Simulation summary

crystal	symmetry	system	functional	remark	E_seg (hexagonal stacking, 0.3 Å from the fault midplane toward the cation face) [eV]	relative defect energy ΔE at a hexagonal (h) site 2.2 Å from the fault mid-plane towards the anion-polar face [eV]	E_seg (cubic stacking, 2.8 Å from the fault midplane toward the cation face) [eV]	E_site (cubic stacking, 4.7 Å from the fault midplane toward the anion face) [eV]	E_site (cubic stacking, 12.3 Å from the fault midplane toward the anion face) [eV]
SiC	F4̄3m	Tl_Si at the ISF on the (111) plane, charge state -1, relative to its bulk site on the lower-energy side of the polar fault	r2SCAN (VASP)	not checked against measurements; uncertain by about 0.01 eV from the potential step across the fault	0.098	-0.032	0.264	-0.006	-0.001